First-principles data

At the r2SCAN+D3(BJ)-ATM level, a Zn_{Cd} center (site 2 of 3) in monoclinic Cd3PCl3 in Pm (sublattice concentration 1/12) shows a substitution energy E_sub of -0.11 eV.

At the vdW-DF3-opt2 level, a Ge_{Sc}^× center in orthorhombic scandium hafnium palladium germanide Sc2HfPd3Ge3 in Amm2 (36-atom host supercell) shows an electronic DOS in a window of about ±0.4 eV centered on the Fermi energy of 0.509 states/eV per atom.

According to r2SCAN+D4, a (010)-oriented surface of monoclinic HgBa2O2Br2 in C2/m (4.2-Å-thick slab) has an ionization energy of 6.20 eV.

According to hybrid DFT (HSE06), a Pb_{Ga} center (site 3 of 7) in triclinic Ga7PAs5Sb in P1 (sublattice concentration 1/14) (remark: doubtful) has a substitution energy E_sub of 1.97 eV.

At the hybrid DFT (HSE06) level, tetragonal yttrium tin nitride Y6Sn3N2 in I4/mmm shows a theoretical electronic band gap of 0.00 eV.

At the hybrid DFT (HSE06) level, a (10-11)-oriented surface of hexagonal ytterbium silicide Yb5Si3 in P63/mcm (11.9-Å-thick slab) shows an electronic DOS in a window of about ±0.2 eV centered on the Fermi energy of 0.445 states/eV per atom.

According to hybrid DFT (HSE06), a neutral Te vacancy in IrBiTe in P213 (48-atom cell) has a theoretical width of the largest electronic gap close to EF of 0.510 eV and a theoretical ε(lowest unoccupied) − ε(highest occupied) of 0.510 eV.

At the vdW-DF-cx level, a V_{P}^× center in orthorhombic B3N2P in C222 (72-atom host supercell) shows a net spin magnetic moment per cell of 0.999 Bohr magnetons and a highest spin magnetic moment among all atomic sites of 0.140 Bohr magnetons.

At the HISS level, a (010)-oriented surface of monoclinic zinc tungsten oxide (ZnWO4) in P21/c (7.0-Å-thick slab) shows an ionization energy of 9.09 eV.

According to r2SCAN+rVV10, the (110) surface of MoNiCu2 in P4mm (3.7 Å film) has an electronic DOS in a window of about ±0.2 eV centered on the Fermi energy of 0.611 states/eV per atom.

According to DFT (r2SCAN), a V_{Al}^× center (site 1 of 3) in tetragonal Ti2PdAl8 intermetallic in P4/mmm (44-atom host supercell) has an average outward relaxation of the first-neighbor shell around the defect of -0.018 Å and a maximum atomic displacement in the host lattice of 0.072 Å.

At the PET-OMat-S (machine-learned potential) level, a Sb_{Cr} center (9-fold site) in orthorhombic Cr5B2P in Fmmm (sublattice concentration 1/20) shows a substitution energy E_sub of 5.11 eV.

According to hybrid DFT (HSE06), orthorhombic AlMo4Si3Ge4 in Imm2 (remark: doubtful: it includes the strain energy of another functional's geometry) has a formation energy from the elements of -0.32 eV per atom.

At the DFT (r2SCAN) level, tetragonal MgY2Au intermetallic in P4/mmm shows an average volume per atom of 25.1 Å³/atom.

At the DFT (PBEsol) level, a (10-10)-oriented surface of trigonal MgAu2AgAl2 intermetallic in P-3m1 (11.6-Å-thick slab) shows a work function of 4.68 eV.

At the r2SCAN+rVV10 level, trigonal Ni2In3 intermetallic in P-3m1 shows an electronic DOS in a window of about ±0.4 eV centered on the Fermi energy of 0.333 states/eV per atom.